DFT results

With r²SCAN+U, we obtain for Fe2Ga2La2O13Sr4 (Cmmm) a largest atomic moment of 3.75 μB, a magnetisation of 0.00 T and a lead of parallel spins over the best other order of -12.9 meV per magnetic atom.
With r2SCAN, we obtain for AlFeGa (I4mm) a largest atomic moment of 1.36 μB, a magnetisation of 0.00 T, a size of the spin polarisation at Fermi level of 0.00 % and a lead of parallel spins over the best other order of -140 meV per magnetic atom.
Calculations on AuLaMn2O12Te2 (P-1) with r²SCAN+U yield a largest atomic moment of 3.25 μB, a magnetisation of 0.00 T and a lead of parallel spins over the best other order of -8 meV per magnetic atom.
With r2SCAN, we obtain for F6RbW (R-3) (remark: the magnetic order is undecided) a largest atomic moment of 0.43 μB, a magnetisation of 0.09 T and a lead of parallel spins over the best other order of 0.0 meV per magnetic atom.